Relaxed structures from a DFT study of a free-standing (001) film of 4 cation layers cut from monoclinic (P21/c) Hf0.5Zr0.5O2; Hf and Zr in alternate planes, with 2 H2O taken up on each face per 27 Å² cell

They can include metastable forms, forms that only their symmetry keeps from distorting, and reference structures, such as a clean host or a free molecule. Many lattices were held, and may come from another functional. Learned potentials proposed many of the starting structures, and made any amorphous part.

A film (8 H, 4 Hf, 20 O and 4 Zr atoms), relaxed in r2SCAN+rVV10:
36
Lattice="5.1087 0 0 0 5.2076 0 0 0 27" pbc="T T F"
O 2.272 1.172 6.987
H 2.678 2.058 7.046
H 4.273 4.01 6.997
H 1.305 1.291 7.074
O 3.842 3.763 7.82
O 4.689 1.184 8.126
H 0.601 5.134 8.391
O 1.238 4.409 8.653
Hf 3.089 0.242 8.968
Zr 0.064 2.748 9.35
O 1.864 1.778 9.622
O 3.615 3.964 10.354
O 4.103 1.271 10.626
O 0.803 3.421 11.311
Hf 2.543 2.393 11.572
Zr 4.77 4.973 12.003
O 1.397 0.846 12.261
O 3.182 3.861 12.968
O 3.679 1.343 13.201
O 0.384 4.365 13.941
Hf 2.13 0.215 14.173
Zr 4.358 2.793 14.61
O 0.98 1.756 14.882
O 2.759 3.905 15.553
O 3.242 1.196 15.792
O 5.036 3.402 16.6
Hf 1.734 2.434 16.817
Zr 3.797 4.943 17.228
O 0.559 0.827 17.51
H 1.186 0.148 17.857
O 2.231 3.98 18.081
O 2.994 1.422 18.347
H 3.58 2.093 18.719
H 0.719 3.994 19.053
O 4.853 4.045 19.238
H 4.744 4.606 20.013
